First-principles data

Formula; Symmetry; Theory; Heat of formation [eV per atom]
YScPdCu; P4/nmm, #129; r2SCAN; -0.6